Computed values

## monoclinic ordered CrZr0.5Ti0.5N2 (C2/m, #12), magnetic ordering: 120° spiral
DFT-LDA results
DOS within ~0.4 eV of E_F: 0.724 states/eV per atom
maximum atom-resolved spin moment: 1.339 Bohr magnetons
relative energy (ferromagnetic start = 0): 158.8 meV per Cr atom